Task: estimate the HSE06 result for Sr2Pd4BiSb [C2/c] (remark: doubtful: it includes the strain energy of another functional's geometry).
Answer: mixing energy relative to SrPd2Bi and SrPd2Sb in the Pmmn structure -2.940 meV per atom